DFT results

Crystal, Space group, Case, Functional, Electron work function [eV]
ordered Ti2MnIn0.5Al0.5, No. 115, (1 1 3) surface, r²SCAN, 4.03